1. cubic zirconium dodecaboride (Fm-3m, No. 225): r²SCAN nearest-neighbour spacing d(B–B) 1.68 angstrom, shortest Zr–B bond length 2.75 angstrom
2. tetragonal Cr2MoRh5 (I4/mmm, No. 139): r²SCAN shortest Cr–Rh bond length 2.68 angstrom, shortest Mo–Rh bond length 2.68 angstrom, nearest-neighbour spacing d(Rh–Rh) 2.68 angstrom
3. orthorhombic BaMnTe3Zn (Cmcm, No. 63): r²SCAN+rVV10 shortest Zn–Te bond length 2.62 angstrom, shortest Mn–Te bond length 2.97 angstrom, shortest Ba–Te bond length 3.50 angstrom
4. RbAgSO4 (P31c): r²SCAN shortest S–O bond length 1.48 angstrom, shortest Ag–O bond length 2.30 angstrom, shortest Rb–O bond length 2.95 angstrom
5. triclinic C20H20N10NiO2S4 (P-1, No. 2): r²SCAN+rVV10 shortest N–H bond length 1.01 angstrom, shortest C–H bond length 1.08 angstrom, shortest C–O bond length 1.23 angstrom, shortest C–N bond length 1.27 angstrom, nearest-neighbour spacing d(C–C) 1.38 angstrom, shortest C–S bond length 1.73 angstrom
6. rhombohedral Ca2LaNbO6 (R3, No. 146): r²SCAN shortest Nb–O bond length 1.95 angstrom, shortest Ca–O bond length 2.27 angstrom, shortest La–O bond length 2.30 angstrom
7. tetragonal CdO6PaPu (P42nm, No. 102): r²SCAN+U shortest Pu–O bond length 2.13 angstrom, shortest Pa–O bond length 2.16 angstrom, shortest Cd–O bond length 2.29 angstrom
8. LiCaLaS3 (Pnma): r²SCAN shortest Li–S bond length 2.31 angstrom, shortest La–S bond length 2.87 angstrom, shortest Ca–S bond length 2.88 angstrom
9. triclinic C12H12Cl2N2O3 (P-1, No. 2): r²SCAN+rVV10 shortest C–Cl bond length 1.74 angstrom
10. tetragonal CrPd12Y3 (P4/mmm, No. 123): r²SCAN shortest Cr–Pd bond length 2.75 angstrom, nearest-neighbour spacing d(Pd–Pd) 2.75 angstrom, shortest Y–Pd bond length 2.87 angstrom
11. monoclinic MnO8P2Ti (P21/m, No. 11): r²SCAN+U shortest P–O bond length 1.49 angstrom, shortest Ti–O bond length 1.90 angstrom, shortest Mn–O bond length 2.04 angstrom
12. rhombohedral Cr6LaS8 (R-3, No. 148): r²SCAN shortest Cr–S bond length 2.34 angstrom, shortest La–S bond length 2.87 angstrom
13. cubic CoFeRhZn (F-43m, No. 216): r²SCAN shortest Co–Zn bond length 2.53 angstrom, shortest Fe–Co bond length 2.53 angstrom, shortest Fe–Rh bond length 2.53 angstrom
14. orthorhombic ordered Ta1.5Nb1.5W (Pmmm, No. 47): r²SCAN nearest-neighbour spacing d(Nb–Nb) 2.81 angstrom, shortest Ta–Nb bond length 2.82 angstrom, shortest Ta–W bond length 2.82 angstrom
15. trigonal Al6BTa10 (P-31m, No. 162): r²SCAN shortest Ta–B bond length 2.32 angstrom, nearest-neighbour spacing d(Ta–Ta) 2.63 angstrom, shortest Ta–Al bond length 2.71 angstrom
16. monoclinic C12H9CoO4 (C2/c, No. 15): r²SCAN+rVV10 shortest H–C bond length 1.08 angstrom, shortest H–O bond length 1.21 angstrom, shortest C–O bond length 1.23 angstrom, nearest-neighbour spacing d(C–C) 1.42 angstrom, shortest Co–C bond length 2.01 angstrom
17. cubic Al2NV3 (P4132, No. 213): r²SCAN shortest V–N bond length 2.06 angstrom, nearest-neighbour spacing d(Al–Al) 2.44 angstrom
18. SrAg6F8 (R-3): r²SCAN shortest Ag–F bond length 2.25 angstrom, shortest Sr–F bond length 2.50 angstrom
19. monoclinic copper(II) metaphosphate (C2/c, No. 15): r²SCAN+U shortest P–O bond length 1.48 angstrom, shortest Cu–O bond length 1.93 angstrom
20. orthorhombic selenium tetrafluoride (P212121, No. 19): r²SCAN+rVV10 shortest Se–F bond length 1.70 angstrom
21. monoclinic As4Cr3Rh (P2/m, No. 10): r²SCAN shortest Rh–As bond length 2.53 angstrom, shortest Cr–As bond length 2.54 angstrom
22. CoCr2SeS3 (Imm2): r²SCAN shortest Co–S bond length 2.26 angstrom, shortest Co–Se bond length 2.37 angstrom, shortest Cr–S bond length 2.41 angstrom
23. orthorhombic CsH3 (Cmcm, No. 63): r²SCAN nearest-neighbour spacing d(H–H) 0.76 angstrom, shortest Cs–H bond length 3.03 angstrom
24. trigonal Cl6NaNpTl (P-31c, No. 163): r²SCAN+U shortest Np–Cl bond length 2.62 angstrom, shortest Na–Cl bond length 2.80 angstrom, shortest Tl–Cl bond length 3.21 angstrom
25. tetragonal AlPd2Zr (P4/mmm, No. 123): r²SCAN shortest Pd–Al bond length 2.61 angstrom, shortest Pd–Zr bond length 2.96 angstrom
26. tetragonal AsSc4Se3 (I4/mmm, No. 139): r²SCAN shortest Sc–As bond length 2.63 angstrom, shortest Sc–Se bond length 2.73 angstrom
27. tetragonal AlSc2Y6 (P42/mnm, No. 136): r²SCAN shortest Y–Al bond length 3.13 angstrom, shortest Y–Sc bond length 3.26 angstrom
28. monoclinic molybdenum(III) metaphosphate (Cc, No. 9): r²SCAN+U shortest P–O bond length 1.48 angstrom, shortest Mo–O bond length 2.08 angstrom
29. tetragonal CrFeNb2 (P4/mmm, No. 123): r²SCAN shortest Nb–Cr bond length 2.67 angstrom, shortest Nb–Fe bond length 2.67 angstrom
30. MnTa3(PO4)6 (P1): r²SCAN+U shortest P–O bond length 1.48 angstrom, shortest Mn–O bond length 1.91 angstrom, shortest Ta–O bond length 1.93 angstrom
31. cubic PtSr4 (Pm-3m, No. 221): r²SCAN shortest Sr–Pt bond length 3.03 angstrom, nearest-neighbour spacing d(Sr–Sr) 4.28 angstrom
32. tetragonal CoNb4Ni (I422, No. 97): r²SCAN shortest Co–Ni bond length 2.46 angstrom, shortest Nb–Co bond length 2.62 angstrom